Calculated properties

RhCl(PF3)2_ads + AlH2_ads → Rh(PF3)2_ads + AlH2Cl_ads over Rh(111) by RPBE//rev-vdW-DF2 (remark: this method puts whole depositions too far uphill; a bond is so stretched that an adsorbate may be little more than its pieces) → energy of reaction with all species adsorbed separately -1.22 eV